Formula & Symmetry & Method & ρ [g/cm3] & Energy relative to competing phases [meV atom⁻¹] & E$_{coh}$ per atom [eV per atom] & Total density of states (TDOS) at E$_{F}$ [per eV per atom] \\
\hline
ScRhCu$_{2}$ & F$\bar{4}$3m & r²SCAN & 8.00 & 194 & 4.66 & 0.48 \\
TiMn$_{3}$RuP$_{4}$ & P$\bar{1}$ & r2SCAN+rVV10 & 6.25 & 82 & 4.73 & 0.47 \\